Calculated properties

Task: estimate the r2SCAN+rVV10//rev-vdW-DF2 result for CHCHNH₂ on (010)-oriented NiSi with a mixed Ni/Si terminating layer (crystal axes chosen so that b < a < c) (remark: the same calculation in rev-vdW-DF2 missed its lab check).
Answer: ΔEf (vs. CH₄(g), NH₃(g), H₂(g)) 1.44 eV

Q: What does dielectric-dependent r2SCAN hybrid on r2SCAN geometries give for C_i at the undissociated 60° dislocation core in C in Fd3̄m, cubic (Burgers vector 1/2⟨110⟩, line along ⟨110⟩, glide plane (111), core structure: glide set, with a 5/7 ring and its core atoms paired along the line, one defect per 10.1 Å of line) (remark: the same calculation in r2SCAN missed its lab check in Si)?
A: The defect–dislocation binding energy for q = 0, positive for attraction is 8.30 eV.

Q: What does HISS give for interstitial H near the interface of monoclinic ZrO2(001) on amorphous SiO2 (0.1 Å into the amorphous SiO2 from interface 1, bonded to 1 O at charge +1, bonded to 1 Si + 1 Zr at charge -1) (remark: one site in one model; a metastable level in HSE06; the H stays a proton, with its electrons on the stack's own atoms; a charge may be bound only by the small cell; the same calculation in HSE06 missed its lab check)?
A: The (+1/0) charge transition level above the VBM of monoclinic ZrO₂ is 5.99 eV and the (0/-1) charge transition level above the VBM of monoclinic ZrO₂ is 4.38 eV.

Task: estimate the r2SCAN result for an O atom (bonded to 1 In, 1 Ga and 2 Zn at 1.87 to 2.11 Å) in amorphous 2:3:1 indium-gallium-zinc oxide (quenched sample no. 6, free of defects) (remark: such values missed their lab check; a learned potential made the glass).
Answer: electric quadrupole coupling constant C_Q of the O-17 nucleus -2.70 MHz and quadrupole asymmetry parameter η 0.32

Task: estimate the PBEsol ΔSCF on r2SCAN+rVV10 geometries result for a surface Co atom (bonded to 7 Si, and to Cl of the adsorbate; 0.5 Å below the adsorbate-free surface's top heavy atom; one of 2 alike) beside reacted SnCl4 (split into Cl2Sn (on Co and Si) and 2 × Cl (on Co and Si)) on clean Si-Co-Si trilayer-terminated CoSi₂(111) (coverage = 0.91/nm2) (remark: its lab check passed, but had no case like this; other products may be lower).
Answer: Co 2p3/2 core-level shift with respect to the substrate line -0.21 eV

Q: What does transition-state theory on RPBE with r2SCAN+rVV10's prefactor give for an isolated Co adatom on Mo(110) with 25% Pd in the top layer (remark: not checked against measurements; functionals disagree on its spin; the added element's arrangement is assumed; the prefactor is assumed, and may be tenfold off)?
A: The single-path rate of place exchange between adatom and surface atom at 25 °C is 32 s⁻¹, the single-path rate of place exchange between adatom and surface atom at 100 °C is 5100 s⁻¹, the single-path rate of place exchange between adatom and surface atom at 250 °C is 1.7e+06 s⁻¹ and the single-path rate of place exchange between adatom and surface atom at 400 °C is 4.1e+07 s⁻¹.

Q: What does optB88-vdW//rev-vdW-DF2 give for the reaction Pt(CH3)3(Cp)* → Pt(cyclo[CCHCHCHCH])(CH3)3* + H* on Si-terminated PtSi(011) (axes b < a < c) precovered with 17.7 Pt per nm² (slab area 1.58 × 10⁻¹⁴ cm² per cell) (remark: the same calculation in rev-vdW-DF2 missed its lab check on clean surfaces' barriers; the surface itself rearranges; the clean surface was searched harder than the layer; it binds differently on the clean surface)?
A: The transition-state destabilization relative to the clean surface, both energies referenced to the gas (positive = less stable) is -0.83 eV.

Task: estimate the PBEsol result for intergranular diffusion of N along the Σ5 (310)[001] symmetrical tilt boundary in fcc Ir (remark: the same calculation in r2SCAN missed its lab check).
Answer: segregation energy, E_seg, with respect to the most stable bulk site in Ir (negative for attraction) -1.68 eV

Task: estimate the r2SCAN ΔSCF result for an In atom (with a share of the trapped electrons; neighbours O at 2.07, 2.16, 2.23 and 2.24 Å; nearest metal In at 2.91 Å; 1.88 Å from the defect) at an O vacancy with one H 2.5 Å away (charge -1; as H on metal; the missing O was bonded to 4 In; the metals nearest to the vacant site are In at 1.6 Å, In at 1.9 Å, In at 2.4 Å, In at 2.6 Å and Zn at 3.6 Å) in non-crystalline In-Zn oxide of metal composition In:Zn = 2:1 (remark: not checked against measurements; a learned potential made the glass; it may ionize in a larger cell; metals trap two of the electrons, and in HSE06 such forms are almost never as stable as charge +1; without the cell's charged background, about 0.2 eV higher per unit of positive charge).
Answer: XPS chemical shift ΔEb of the In 3d level relative to its mean in the defect-free film -0.36 eV

Task: estimate the PBEsol result for Zn/O co-doped Al₀.₆₇Sc₀.₃₃N (2.08% Zn on metal sites, 2.08% O on anion sites) constrained to the flat-layered hexagonal geometry (fully relaxed, single Al₃₁Sc₁₆ZnN₄₇O SQS) (remark: not checked against measurements).
Answer: a 3.433 angstrom and c 4.283 angstrom

Q: What does HSE06 on r2SCAN geometries give for an O atom (bonded to 1 In, 1 Ga and 1 Zn; 3.09 Å from the defect) at interstitial H (charge -1; as a hydroxyl; nearest metals Ga at 2.5 Å, Zn at 2.7 Å, Ga at 2.8 Å, Zn at 2.9 Å and In at 2.9 Å) in amorphous 1:3:6 indium-gallium-zinc oxide (remark: such values missed their lab check; a learned potential made the glass; metals trap two of the electrons, and in HSE06 such forms are almost never as stable as charge +1; includes a lasting rearrangement of the glass)?
A: The electric quadrupole coupling constant C_Q of the O-17 nucleus is 4.01 MHz.

Task: estimate the LDA result for rocksalt-structured GaN with 37.5% of its cation sites taken by Zn and 12.5% by Mo (fully relaxed, single Ga₂₄Zn₁₈Mo₆N₄₈ SQS) (remark: not checked against measurements).
Answer: a 4.270 angstrom

Q: What does LAK on r2SCAN geometries give for an O atom (neighbours Ga at 1.87 Å (which has 5 O), In at 1.99 Å (5 O), In at 2.17 Å (6 O); 2.56 Å from the defect) at an O vacancy (charge +2; the missing O was bonded to 2 In and 2 Ga; nearest metals In at 2.2 Å, Ga at 2.3 Å, Ga at 2.4 Å, In at 2.7 Å and Ga at 3.3 Å) in amorphous InGaZnO₄ (a-InGaZnO₄) (remark: such values missed their lab check; a learned potential made the glass)?
A: The electric quadrupole coupling constant C_Q of the O-17 nucleus is 4.80 MHz and the quadrupole asymmetry parameter η is 0.88.

Q: What does dielectric-dependent range-separated hybrid r2SCAN give for in-plane Te_Se + V_Se pair in a suspended 2H-WSe₂ monolayer?
A: The favored charge state with the Fermi energy at the gap centre is 0.00 e, the highest stable charge state is 0.00 e and the smallest stable q (signed) is -1 e.

Q: What does rev-vdW-DF2 give for the band of the rock of CH3 bonded to N (mixed with the antisymmetric deformation of CH3 bonded to N; the highest in wavenumber of 3 such; one mode per cell) at the reacting site after the step SiMe3(NMe2) → SiMe3* + NMe2* on bare (0001)-oriented β-Si₃N₄ surface (computational cell 1.5 nm² in area) (remark: not checked against measurements; the product may have lower forms)?
A: The per-cell infrared absorption intensity for light polarized normal to the surface is 18 km/mol.

Q: What does HSE06 give for interstitial Na in rock-salt PbSe in Fm-3m (remark: a lower state may be missing; this method missed its lab check)?
A: The maximum stable charge state is 1 e and the lowest value of q among the stable charge states is 0.00 e.

Q: What does r2SCAN-D4/SMD//B3LYP-D4 give for the aqueous cleavage of the In-O bond of In(OH)2(H2O)-OZn(OH)(H2O)2 (a cluster model of an oxide of In, Ga, Zn or Sn, such as IGZO or ITO) by H2O2 (keeping its O-O bond) (3 further explicit waters, etchant at 1 mol/L, a path on which the metal first binds the new group) (remark: this method missed its lab check; the change with temperature is unreliable; the metal has fewer neighbors than in many solids, so may react far more easily than its film; the metal may hold too few waters; ωB97M-V's barriers on metals are below measured ones; forms with a further bridge, which can be much lower, were left out)?
A: The common logarithm of the transition-state theory (TST) rate per bond per second in 1 molar etchant at 80 °C is 8.4.

Task: estimate the transition-state theory with Eckart tunneling on ωB97M-V//ωB97X-D3(BJ) result for the gas-phase abstraction Co(tmeda)Cl2 + O → Co(CH3N(CH2)CH2CH2N(CH3)CH3)Cl2 + OH (tmeda: tetramethylethylenediamine) (remark: not checked against measurements; a far lower saddle may exist; overstated, as the saddle lies below the reactants; the pair may be trapped as a complex).
Answer: quartet-channel log₁₀[k_HPL/(cm³ molecule⁻¹ s⁻¹)] at 100 °C -9.3, quartet-channel log₁₀[k_HPL/(cm³ molecule⁻¹ s⁻¹)] at 200 °C -9.4, quartet-channel log₁₀[k_HPL/(cm³ molecule⁻¹ s⁻¹)] at 300 °C -9.8 and quartet-channel log₁₀[k_HPL/(cm³ molecule⁻¹ s⁻¹)] at 400 °C -10.2

Task: estimate the HSE06 on r2SCAN geometries result for an O atom (bonded to 2 Ga and 1 Zn; 3.97 Å from the defect) at interstitial H (charge -1; as a hydroxyl; nearest metals Zn at 2.7 Å, Ga at 2.7 Å, Ga at 2.9 Å, In at 2.9 Å and Ga at 3.2 Å) in amorphous 1:3:2 indium-gallium-zinc oxide (remark: such values missed their lab check; a learned potential made the glass; metals trap two of the electrons, and in HSE06 such forms are almost never as stable as charge +1).
Answer: electric quadrupole coupling constant C_Q of the O-17 nucleus 4.81 MHz

Task: estimate the binary-encounter-Bethe (BEB) theory on G0W0 levels//ωB97X-D3(BJ) result for gaseous Et2S (name: diethyl sulfide) (remark: not checked against measurements).
Answer: total electron-impact ionization cross section Q_ion(70 eV) 16.2 Å², total electron-impact ionization cross section Q_ion(100 eV) 15.5 Å², total electron-impact ionization cross section Q_ion(200 eV) 12.0 Å², total electron-impact ionization cross section Q_ion(500 eV) 6.87 Å² and total electron-impact ionization cross section Q_ion(1000 eV) 4.13 Å²

Task: estimate the RPBE//r2SCAN+rVV10 result for the reaction HCl(g) → HCl(surface, split or whole) on m-WO₃(001), initially bare, θ(HCl) = 3.7 nm⁻² (periodic surface cell, 1.08 nm² in area) (remark: not checked against measurements).
Answer: mean differential reaction energy over the range from zero to this coverage 0.11 eV and incremental reaction energy, averaged from 2.8 per nm² up to this coverage 0.30 eV

Task: estimate the r2SCAN result for a Si dangling bond (backed by two O and one Si) with added NH2 near the interface of SiO2 on Si(001) (model 2) (at a depth of 0.9 Å in amorphous SiO₂ from interface 1) (remark: one site in one model; the defect moves or rebonds away from this site; the site was built around H, so may be tight; a lower structure may be missing; its depth differs with its charge; not checked against measurements).
Answer: Eb(NH₂) relative to the isolated NH₂ radical, Eb > 0 if bound, EF = EV of Si 2.83 eV, binding energy relative to an isolated NH₂ radical (positive if bound), EF at the middle of the Si gap 3.21 eV and E_bind (gas-phase NH₂ radical reference, >0 = bound), EF = E_CBM of Si 3.59 eV

Task: estimate the LAK on r2SCAN geometries result for a Ga atom (bonded to 5 O; 3.59 Å from the defect) at an O vacancy holding two H (charge 0; as two H on metals; the missing O was bonded to 3 Ga; nearest metals Ga at 1.9 Å, Ga at 2.1 Å, Ga at 2.6 Å, Ga at 3.0 Å and Ga at 3.4 Å) in amorphous Ga-Zn oxide (Ga:Zn = 5:1) (remark: such values missed their lab check; a learned potential made the glass).
Answer: ⁷¹Ga NMR quadrupolar coupling parameter C_Q 19.5 MHz

Q: What does HSE06 on r2SCAN+rVV10 geometries give for tetragonal P42/nmc HfO₂ with Ce substituting 12.5% of the cations (Hf₂₈Ce₄O₆₄ SQS supercell, one configuration, matched to the polar phase's (111) plane at +2% biaxial strain, own lowest-energy orientation) (remark: the same calculation in r2SCAN+rVV10 missed its lab check; the tetragonal cell is distorted, and is tetragonal only on average)?
A: The total energy difference with respect to the Pca2_1 ferroelectric film is 31.3 meV per formula unit.